* Fe2Ga2La [I4/mmm, #139]: r2SCAN near-Fermi-level density of states (DOS, window half-width ≈ 0.2 eV) 0.782 states/eV per atom, near-EF spin polarization -20.79 %, max. atomic spin moment ms 2.899 Bohr magnetons
* HfSSe5V2 [P3m1, #156]: PBEsol+SOC near-Fermi-level density of states (DOS, window half-width ≈ 0.2 eV) 0.435 states/eV per atom, max. atomic spin moment ms 1.136 Bohr magnetons, largest single-atom μ_orb (magnitude) 0.011 Bohr magnetons
* LaPt2ScZn [I-4m2, #119], (001) biaxial strain, ε = +1.5%: rMS-RPBEl near-Fermi-level density of states (DOS, window half-width ≈ 0.2 eV) 0.707 states/eV per atom, ΔE vs. the undeformed cell 3.309 meV atom⁻¹, ⟨σ∥⟩ (tension positive) 1.790 GPa
* SrYB2O6 [R-3]: r2SCAN (remark: doubtful: the average over energy may be far from the value at the Fermi level itself, and can even change the other way) near-Fermi-level density of states (DOS, window half-width ≈ 0.2 eV) 0.807 states/eV per atom
* Hf2Ta3Pt [R-3m]: r2SCAN near-Fermi-level density of states (DOS, window half-width ≈ 0.2 eV) 0.662 states/eV per atom
* Ge2NiYZn [I-4m2, #119]: r2SCAN near-Fermi-level density of states (DOS, window half-width ≈ 0.2 eV) 0.222 states/eV per atom
* TaTiZn4 [P4/mmm, #123], in the TiVZn4 lattice: r2SCAN+SOC near-Fermi-level density of states (DOS, window half-width ≈ 0.2 eV) 0.429 states/eV per atom
* AlCaIn5 [P4/mmm, #123]: MS1 near-Fermi-level density of states (DOS, window half-width ≈ 0.2 eV) 0.347 states/eV per atom
* Au2CaSi2 [I4/mmm, #139]: PBEsol+SOC near-Fermi-level density of states (DOS, window half-width ≈ 0.2 eV) 0.280 states/eV per atom
* ordered Mg0.5Hg0.5S [I4_1/amd, #141]: AM05 near-Fermi-level density of states (DOS, window half-width ≈ 0.2 eV) 0.145 states/eV per atom
* YTaC2 [R-3m]: HSE06 near-Fermi-level density of states (DOS, window half-width ≈ 0.2 eV) 0.115 states/eV per atom
* Cu4PdYb [F-43m, #216]: MS1 (remark: doubtful) near-Fermi-level density of states (DOS, window half-width ≈ 0.2 eV) 0.229 states/eV per atom